{"compound": "4H-silicon carbide", "system": "Nb_Si, 4H polytype, charge 0, spin 1/2, on the quasi-cubic site of Si, about C1 symmetry, nucleus: C with 3 Si at 1.86 to 1.87 Å and 1 Nb at 2.12 Å, 2.12 Å from the atom with the most spin", "method": "PBEsol on HSE06 geometries", "remark": "not fully relaxed", "isotropic ¹³C hyperfine coupling constant [MHz]": -11.4, "anisotropic ¹³C HFC A_aniso (A∥ = A_iso + 2A_aniso) [MHz]": 1.18, "Voronoi spin population of the atom [electrons]": 0.031}
{"compound": "cubic C (carbon)", "space_group": "No. 227", "system": "nearest-neighbor Si_C–Be_C pair, charge -1, spin 1/2, about C3v symmetry, nucleus: C with 4 C at 1.52 to 1.55 Å, 2.66 Å from the atom with the most spin, mean of 3 alike", "method": "r2SCAN on HSE06 geometries", "remark": "in a test radical the isotropic part was over 25% off the all-electron value", "isotropic ¹³C hyperfine coupling constant [MHz]": 10.8, "anisotropic ¹³C HFC A_aniso (A∥ = A_iso + 2A_aniso) [MHz]": 1.88}